Computed values

Experiment gives unstrained SnTe (β, cubic, Fm-3m) a density of 6.445 g/cm³. Within DFT (PBEsol), rocksalt SnTe (uniaxial strain ε = -0.75% along [001]) is found to have a D_calc of 6.641 g/cc, an average distance from each atom to its closest neighbor of 3.119 Å, a shortest bond length from Te to its first coordination sphere of 3.119 Å, a longest center-to-vertex distance in the Te coordination polyhedron of 3.142 Å and an average strain perpendicular to the loading direction of 0.002 %.
Within r2SCAN meta-GGA, Y2ZnAlC (space group P4/mmm, #123) is found to have a D_calc of 4.840 g/cc, an average distance from each atom to its closest neighbor of 2.411 Å, a lattice parameter a of 4.971 Å, a unit-cell parameter c of 3.918 Å and an average Zn-site bond length (22 nearest neighbors) of 3.609 Å.